Calculated properties

At the LDA level, MgRhCd in Cmcm, No. 63 shows a formation energy of -0.29 eV/atom.